| Formula | Case | Theory | Remark | ΔG(separated reactants → product complex) at 25 °C [kJ mol⁻¹] |
|---|---|---|---|---|
| breaking of the Si-Ge bond in a cluster model of SiGe, Si(GeH3)(OH)2-GeH3, on reaction with F⁻ in the aqueous phase | 6 additional explicit water molecules, 1 M etchant, associative mechanism | ωB97M-V/SMD//B3LYP-D4 | this method missed its lab check | -74.9 |
| aqueous Ge-O scission with H2O2 as the etching species (no O-O cleavage, Ge(OGeH3)(OH)2-OGeH3 cluster for GeO2) | 3 additional explicit water molecules, 1 M etchant, associative mechanism | ωB97M-V/C-PCM//B3LYP-D4 | this method missed its lab check | 33.6 |
| the aqueous cleavage of the Al-N bond of Al(OH)2(H2O)-NHAl(OH)2(H2O) (a cluster model of AlN) by HF2⁻ | 3 further explicit waters, etchant at 1 mol/L, a path on which the metal first binds the new group | ωB97M-V/SMD//B3LYP-D4 | this method missed its lab check; includes the metal's uptake of water; the metal may hold too few waters; forms with a further bridge, which can be much lower, were left out | -118.1 |
| the aqueous cleavage of the Si-C bond of SiF3-CH2CH2SiH3 (a cluster model of SiC or SiCO) by HF2⁻ | 3 further explicit waters, etchant at 1 mol/L, associative path | r²SCAN-D4/SMD//B3LYP-D4 | this method missed its lab check | -103.9 |
| H3PO4-mediated Si–O bond scission in the SiO2 model cluster Si(OSiH3)(OH)2-OSiH3 in water | 6 additional explicit water molecules, 1 M etchant, associative mechanism | ωB97M-V/SMD//B3LYP-D4 | this method missed its lab check | 30.9 |
| Si–N bond cleavage in Si(NHSiH3)(NH2)2-NHSiH3 (a silicon nitride cluster model) by OH⁻ with N(CH3)4⁺ in aqueous solution | extra explicit H2O: 3, etchant: 1 mol/L, preassociated, mechanism: associative | r²SCAN-D4/SMD//B3LYP-D4 | this method missed its lab check | -34.3 |
| cleavage of the Si–Si bond in the Si cluster model SiF3-SiH2OH by aqueous OH⁻ | 3 additional explicit water molecules, 1 M etchant, associative mechanism | ωB97M-V/SMD//B3LYP-D4 | this method missed its lab check | -199.1 |
| HF-mediated Si–Ge bond scission in the SiGe model cluster Si(GeH3)(OH)2-GeH3 in water | 6 additional explicit water molecules, 1 M etchant, associative mechanism | r²SCAN-D4/SMD//B3LYP-D4 | this method missed its lab check | -91.7 |
| the aqueous cleavage of the Si-O bond of SiF3-OSi(OH)3 (a cluster model of SiO2) by water | 6 further explicit waters, in pure water, associative path | PBE0-D3(BJ)/SMD//B3LYP-D4 | this method missed its lab check | -0.7 |
| wet-etch step in which aqueous H2PO4⁻ breaks the Ga-O bond of the Ga2O3 cluster model Ga(OH)2(H2O)-OGa(OH)2(H2O) | 3 additional explicit waters, etchant concentration 1 mol/L, via initial coordination of the entering group to the metal | PBE0-D3(BJ)/SMD//B3LYP-D4 | this method missed its lab check; includes the metal's uptake of water; the metal may hold too few waters; forms with a further bridge, which can be much lower, were left out | -37.7 |
| Ga silicate Ga-O scission by HF with H3O⁺ (aqueous, cluster model Ga(OH)2(H2O)-OSi(OH)3) | 3 additional explicit water molecules, 1 M preassociated etchant, incoming ligand binds to the metal first | r²SCAN-D4/SMD//B3LYP-D4 | this method missed its lab check; includes the metal's uptake of water; the metal may hold too few waters; forms with a further bridge, which can be much lower, were left out | -45.3 |